DFT results

InFrO2 (space group No. 122) (uniaxial ε_[100] = +2%, ε_⊥ = 0) was studied in GGA-PBEsol (remark: without LO-TO splitting), where its ω_max(Γ) equals 648 cm⁻¹.
AlAgZr2 (space group No. 139) was studied in GGA-PBEsol, where its N(E) within ~0.2 eV of E_F equals 0.938 states/eV per atom, its mean Fermi speed equals 4.203 10⁵ m/s, its elastic stiffness coefficient c11 equals 144.5 GPa, its elastic stiffness coefficient c12 equals 74.65 GPa, its elastic stiffness coefficient c13 equals 106.2 GPa and its elastic stiffness coefficient c33 equals 159.6 GPa.
Within r²SCAN, Al2Au2MgBa (space group No. 164) is found to have a N(E) within ~0.2 eV of E_F of 0.376 states/eV per atom.
A15 IrMo3 (+2% axial strain in the [111] direction) was studied in mBEEF, where its volume equals 15.0 Å³ per atom.
Within GAM, In5AlP4Sb2 (space group P3m1) (+1.5% uniaxial strain along [1-100], other dimensions held) (remark: without LO-TO splitting) is found to have an ω_max(Γ) of 410 cm⁻¹.
Within PBEsol+DMFT, ZrNiO3 (space group No. 148) ((10-10) in-plane biaxial strain of +0.5%) is found to have a long-time d-shell moment in the paramagnet (maximum over sites) of 1.884 μ_B and a largest equal-time local magnetic moment of any d shell of 1.918 μ_B.
Within r²SCAN, MoV2TiO6 (space group No. 146) ((11-20) biaxial strain, ε_∥ = +2.4%, ε_⊥ = 0) (remark: doubtful) is found to have an avg. NN distance r_NN of 2.008 Å, a shortest bond length from Ti to its first coordination sphere of 1.941 Å and a largest Ti–ligand distance in the first coordination shell of 2.106 Å.
Within GGA-PBEsol, SrCa2S3 (space group P-3m1) is found to have an elastic stiffness coefficient c13 of 38.04 GPa, an elastic stiffness coefficient c33 of 100.2 GPa, an elastic stiffness coefficient c44 of 47.25 GPa, a Poisson's ratio (Voigt–Reuss–Hill average) of 0.228, a longitudinal wave speed c_L in a polycrystal of 5.992 km/s and a transverse elastic wave velocity in the polycrystal of 3.555 km/s.
Pt5SiP (space group No. 123) was studied in BLYP (remark: doubtful: it includes the strain energy of another functional's geometry), where its formation energy per atom equals -0.11 eV atom⁻¹.
WMo3S4Se4 (space group No. 1) was studied in rVV10, where its volume equals 19.9 Å³ per atom.
B3N2P (space group No. 119) ((110) in-plane biaxial strain of +1.5%) was studied in DFT-LDA, where its calculated E_gap equals 1.02 eV.
Pb2FeNaO6 (space group No. 146) was studied in GGA-PBEsol (remark: doubtful), where its minimum optical phonon frequency ω_min at the Γ point (imaginary modes negative) equals 95.53 cm⁻¹.
Ca5S4Se (space group No. 139) was studied in GGA-PBEsol (remark: without LO-TO splitting), where its ω_max(Γ) equals 304 cm⁻¹.
LaTi2Ni (space group P4/mmm) was studied in vdW-DF-cx, where its N(E) within ~0.2 eV of E_F equals 1.383 states/eV per atom.
Within GGA-PBEsol, Cu4HfSc (space group No. 123) (remark: without LO-TO splitting) is found to have an ω_max(Γ) of 262 cm⁻¹.
Within PET-OMAD-S (machine-learned potential), Ga4PAs2Sb (space group No. 25) is found to have a K_0 of 62 GPa.